Calculated properties

gaseous ZnCl2(SMe2), name: dichloro(dimethyl sulfide)zinc
functional: ωB97M-V//ωB97X-D3(BJ)
S 3p share of the orbital emptied by vertical ionization: 52 %
Cl 3p share of the orbital emptied by vertical ionization: 36 %
H 1s share of the orbital emptied by vertical ionization: 6 %
Zn 3d share of the orbital emptied by vertical ionization: 4 %
root-mean-square radius of the orbital emptied by vertical ionization: 2.3 Å

gaseous PbS2, name: lead disulfide
functional: ωB97M-V//ωB97X-D3(BJ)
S 3p share of the orbital emptied by vertical ionization: 97 %
root-mean-square radius of the orbital emptied by vertical ionization: 2.4 Å

gaseous SiMe3(SH), name: trimethyl(sulfanyl)silane
functional: ωB97M-V//ωB97X-D3(BJ)
S 3p share of the orbital emptied by vertical ionization: 84 %
C 2p share of the orbital emptied by vertical ionization: 11 %
root-mean-square radius of the orbital emptied by vertical ionization: 1.7 Å

gaseous BaS, name: barium monosulfide
functional: ωB97M-V//ωB97X-D3(BJ)
S 3p share of the orbital emptied by vertical ionization: 82 %
share of the orbital emptied by vertical ionization that lies outside the free atoms' occupied shells: 12 %
root-mean-square radius of the orbital emptied by vertical ionization: 1.8 Å

gaseous PbS, name: lead monosulfide
functional: ωB97M-V//ωB97X-D3(BJ)
S 3p share of the orbital emptied by vertical ionization: 79 %
Pb 6p share of the orbital emptied by vertical ionization: 19 %
root-mean-square radius of the orbital emptied by vertical ionization: 1.5 Å

gaseous SiMe3(StBu), name: (tert-butanethiolato)trimethylsilane
functional: ωB97M-V//ωB97X-D3(BJ)
S 3p share of the orbital emptied by vertical ionization: 85 %
C 2p share of the orbital emptied by vertical ionization: 9 %
root-mean-square radius of the orbital emptied by vertical ionization: 1.7 Å

gaseous GeS2, name: germanium disulfide
functional: ωB97M-V//ωB97X-D3(BJ)
S 3p share of the orbital emptied by vertical ionization: 98 %
root-mean-square radius of the orbital emptied by vertical ionization: 2.2 Å

gaseous S(NH2)2, name: diamidosulfur
functional: ωB97M-V//ωB97X-D3(BJ)
S 3p share of the orbital emptied by vertical ionization: 90 %
H 1s share of the orbital emptied by vertical ionization: 8 %
root-mean-square radius of the orbital emptied by vertical ionization: 1.4 Å

gaseous MoS, name: molybdenum monosulfide
functional: ωB97M-V//ωB97X-D3(BJ)
remark: spin-contaminated
S 3p share of the orbital emptied by vertical ionization: 56 %
Mo 4d share of the orbital emptied by vertical ionization: 38 %
share of the orbital emptied by vertical ionization that lies outside the free atoms' occupied shells: 6 %
root-mean-square radius of the orbital emptied by vertical ionization: 1.8 Å

gaseous SH(OEt), name: ethoxohydridosulfur
functional: ωB97M-V//ωB97X-D3(BJ)
S 3p share of the orbital emptied by vertical ionization: 84 %
O 2p share of the orbital emptied by vertical ionization: 12 %
root-mean-square radius of the orbital emptied by vertical ionization: 1.4 Å

gaseous GaMe2(SH), name: dimethyl(sulfanyl)gallium
functional: ωB97M-V//ωB97X-D3(BJ)
S 3p share of the orbital emptied by vertical ionization: 92 %
Ga 4p share of the orbital emptied by vertical ionization: 6 %
root-mean-square radius of the orbital emptied by vertical ionization: 1.4 Å

gaseous Sc(SH)3, name: tris(sulfanyl)scandium
functional: ωB97M-V//ωB97X-D3(BJ)
S 3p share of the orbital emptied by vertical ionization: 89 %
Sc 3d share of the orbital emptied by vertical ionization: 8 %
root-mean-square radius of the orbital emptied by vertical ionization: 1.4 Å